## ordered Sn0.4Si0.1Ge0.5 [R3m]
GFN1-xTB (tight binding) results
remark: without LO-TO splitting
maximum zone-center phonon frequency (no LO-TO splitting): 331 cm-1

## ordered BaZr0.5Ti0.5N2 [P4mm], biaxially strained by +2.4% in the (001) plane
PBEsol results
remark: without LO-TO splitting
maximum zone-center phonon frequency (no LO-TO splitting): 780 cm-1